Calculated properties

crystal & symmetry & system & functional & volume per atom [A^3/atom] \\
\hline
MgHfCu$_{4}$ & F$\bar{4}$3m, cubic & - & PET-OMAD-S (machine-learned potential) & 13.9 \\
Li$_{3}$CdIr$_{4}$Rh$_{4}$Al$_{4}$ & P$\bar{4}$3m, cubic & - & r²SCAN & 13.3 \\
NbMoAgAl$_{5}$ & Pmm2, orthorhombic & - & r²SCAN & 15.6 \\
Pt2Ge3Se5 & R-3m & at 12 GPa & MACE-MPA-0 (machine-learned potential) & 18.5 \\